Sc6Pd5 (Immm) by r2SCAN meta-GGA -> shear modulus μ 35 GPa, E 93 GPa
MgBi2Te4 (R-3m, rhombohedral) by r2SCAN+rVV10 -> shear modulus μ 19 GPa, E 47 GPa
Sb4S5 (P21) by r2SCAN+rVV10 -> shear modulus μ 6 GPa, E 14 GPa
Na3NiO3 (P-1) by r2SCAN meta-GGA -> shear modulus μ 28 GPa, E 72 GPa
SnIn2Se4 (C2/m, monoclinic) by r2SCAN+rVV10 -> shear modulus μ 21 GPa, E 55 GPa
Sb4S3 (R-3m, rhombohedral) by r2SCAN+D4 -> shear modulus μ 19 GPa, E 47 GPa
Ca2MnTaO6 (P21/m) by r2SCAN meta-GGA -> shear modulus μ 85 GPa, E 217 GPa
Sc2Al (P63/mmc) by r2SCAN meta-GGA -> shear modulus μ 51 GPa, E 125 GPa
CeMg2Si2-type Pd2BaAs2 by r2SCAN+rVV10 -> shear modulus μ 31 GPa, E 80 GPa
HfCuKS3 (Cmcm, orthorhombic) by r2SCAN+rVV10 -> shear modulus μ 32 GPa, E 79 GPa
Pb2TeSe (R-3m) by r2SCAN+rVV10 -> shear modulus μ 29 GPa, E 72 GPa
TaCu3Te2Se2 (Cmm2, orthorhombic) by r2SCAN+rVV10 -> shear modulus μ 26 GPa, E 64 GPa
Ta2Fe2LaSr3O12 (P1, triclinic) by r2SCAN meta-GGA -> shear modulus μ 75 GPa, E 195 GPa
AlTiGe (Cmcm, orthorhombic) by r2SCAN meta-GGA -> shear modulus μ 83 GPa, E 202 GPa
Ba2PtAl (R3m) by DFT (PBEsol) -> shear modulus μ 3 GPa, E 10 GPa
Ag2SrSi2 (I4/mmm, tetragonal) by r2SCAN meta-GGA -> shear modulus μ 47 GPa, E 117 GPa
Zn4Ni3Li2 (P-3m1, trigonal) by r2SCAN meta-GGA -> shear modulus μ 42 GPa, E 110 GPa
HfY2N3 (P-3m1, trigonal) by r2SCAN meta-GGA -> shear modulus μ 151 GPa, E 363 GPa
Ru4Sc11 (Fm-3m, cubic) by r2SCAN meta-GGA -> shear modulus μ 24 GPa, E 66 GPa
SnNi5As2 (Immm, orthorhombic) by r2SCAN meta-GGA -> shear modulus μ 56 GPa, E 151 GPa
ScRu2B3 (Cmcm) by DFT (PBEsol) -> shear modulus μ 157 GPa, E 393 GPa
NiHgO2 (R-3m, rhombohedral) by r2SCAN meta-GGA -> shear modulus μ 29 GPa, E 80 GPa
Ga2Ca2GeO7 (P2_1, monoclinic) by r2SCAN meta-GGA -> shear modulus μ 35 GPa, E 92 GPa
InSc8S4 (I4/m, tetragonal) by r2SCAN meta-GGA -> shear modulus μ 43 GPa, E 109 GPa
Ti2Al2BaO8 (P-3, trigonal) by r2SCAN meta-GGA -> shear modulus μ 29 GPa, E 77 GPa
MnNiP (Pnma) by r2SCAN meta-GGA -> shear modulus μ 76 GPa, E 193 GPa
GeSiSe3 (C2/m, monoclinic) by r2SCAN+rVV10 -> shear modulus μ 16 GPa, E 40 GPa
L21 SnFeRu2 by r2SCAN meta-GGA -> shear modulus μ 101 GPa, E 263 GPa
MgLa4 (I4/mmm, tetragonal) by r2SCAN meta-GGA -> shear modulus μ 19 GPa, E 46 GPa
Heusler InCu2Er by r2SCAN meta-GGA -> shear modulus μ 47 GPa, E 122 GPa
cubic SrMoO3 (Pm-3m) by r2SCAN meta-GGA -> shear modulus μ 88 GPa, E 228 GPa [lab value: shear modulus 70 GPa (cubic perovskite)]
Gd3EuS4 (R-3m, rhombohedral) by r2SCAN meta-GGA -> shear modulus μ 51 GPa, E 126 GPa